When SrZn3Sb3 (R-3) is calculated with r²SCAN+rVV10, the electronic density of states N(EF) with SO coupling is 0.30 per eV per atom. When K4LiPa3Se8 (R-3m) is calculated with r²SCAN+rVV10, the electronic density of states N(EF) with SO coupling is 0.48 per eV per atom. We ran r2SCAN meta-GGA on ordered BaSn₀.₅Ge₀.₅ (#11) and found that its electronic density of states N(EF) with SO coupling is 0.25 per eV per atom. When LaAgPb (P63mc) is calculated with r2SCAN meta-GGA, the electronic density of states N(EF) with SO coupling is 0.10 per eV per atom.